{"compound": "tetragonal TaVO5", "space_group": "P4/n, No. 85", "method": "r2SCAN+U", "magnetization M [μ_B/atom]": 0.00}